DFT results

| Compound | Space group | Case | Functional | Remark | Distance between Mg and its nearest neighbor O in the +2 charge state [Å] | Δr(Mg) from the lattice site, q = +2 [Å] | Distance between Mg and its nearest neighbor O in the +1 charge state [Å] | Δr(Mg) from the lattice site, q = +1 [Å] | Distance between Mg and its nearest neighbor O in the 0 charge state [Å] | Δr(Mg) from the lattice site, q = 0 [Å] |
|---|---|---|---|---|---|---|---|---|---|---|
| inverse spinel zinc orthostannate | P4₁22, No. 91 | substitutional Mg impurity at the Zn site (Mg_{Zn}), Wyckoff 4a site, 6-fold coordinated by O, mean neighbour distance 2.13 Å | DD-RSH-CAM | this charge state isn't settled | 1.96 | 0.25 | 2.01 | 0.11 | 2.05 | 0.05 |